Calculated properties

* La2AgCu (Amm2, No. 38): PBEsol lowest optical phonon frequency at Γ (imaginary shown as negative) 68.74 cm-1, total EPC strength λ 0.650, 300 K electron mean free path 2.813 nm
* SnSi2CGe2 (Imm2): PET-MAD-S 1.6 (machine-learned potential) lowest optical phonon frequency at Γ (imaginary shown as negative) 86.04 cm-1
* Sc3Ge (Pm-3m): SevenNet-0 (machine-learned potential) E_form -0.47 eV/atom
* ordered YTiSi0.25Ge0.75 (I4mm, No. 107): PBEsol longitudinal wave speed cL in a polycrystal 5.450 km/s, aggregate shear-wave velocity VS 3.028 km/s, θD from elastic constants 368.4 K
* RbCdP (P63/mmc, No. 194): HSE06 E_form -0.37 eV/atom
* Ag4Pd4Ge (I4/mmm, No. 139), at the lattice parameters of Cu4Ag4Ge: MACE-MPA-0 (machine-learned potential) (remark: without LO-TO splitting) highest phonon wavenumber at q = 0 (without LO–TO splitting) 193 cm-1
* Ge3Sc2Se2Te4 (R3m, No. 160): r2SCAN+rVV10 (remark: without LO-TO splitting) highest phonon wavenumber at q = 0 (without LO–TO splitting) 267 cm-1
* Zn2SiGeSe6 (R3), +0.75% uniaxial strain along [0001]: DD-r2SCANH calculated band gap Eg 1.07 eV